First-principles data

spinel Cr2ZnSe4, u: 4.6, double counting: following, kelvin: 600 / PBEsol+DMFT at 600 K with U = 4.6 eV / DMFT magnetic-ion character of the band-edge states (lesser of the two edge values, 0 if there is no gap or a broad band defines it): 37 %
orthorhombic NiBaN in #62 / PBEsol+DMFT at 600 K / DMFT magnetic-ion character of the band-edge states (lesser of the two edge values, 0 if there is no gap or a broad band defines it): 0.0 %
tetragonal ZnCuPd4Ni2 in #139, double counting: fixed, kelvin: 600 / PBEsol+DMFT at 600 K with a fixed double counting / DMFT magnetic-ion character of the band-edge states (lesser of the two edge values, 0 if there is no gap or a broad band defines it): 0.0 %
Fe2P-type Mn2P in #189, double counting: fixed, kelvin: 600 / PBEsol+DMFT at 600 K with a fixed double counting / DMFT magnetic-ion character of the band-edge states (lesser of the two edge values, 0 if there is no gap or a broad band defines it): 0.0 %
monoclinic FeMnC in #10, double counting: fixed, kelvin: 600 / PBEsol+DMFT at 600 K with a fixed double counting / DMFT magnetic-ion character of the band-edge states (lesser of the two edge values, 0 if there is no gap or a broad band defines it): 0.0 %
Fe3PdB in Pm-3m, double counting: fixed, kelvin: 600 / PBEsol+DMFT at 600 K with a fixed double counting / DMFT magnetic-ion character of the band-edge states (lesser of the two edge values, 0 if there is no gap or a broad band defines it): 0.0 % / DMFT average long-lived local moment per Fe atom: 1.9 Bohr magnetons
YMnI in P-3m1, u: 6.0, j: 0.82, double counting: following, kelvin: 600 / PBEsol+DMFT at 600 K with U = 6 eV and J = 0.82 eV / DMFT magnetic-ion character of the band-edge states (lesser of the two edge values, 0 if there is no gap or a broad band defines it): 0.0 %
tetragonal Bi2Mn2CaBa2O2 in #139, u: 4.0, double counting: following, kelvin: 600 / PBEsol+DMFT at 600 K with U = 4 eV / DMFT magnetic-ion character of the band-edge states (lesser of the two edge values, 0 if there is no gap or a broad band defines it): 14 %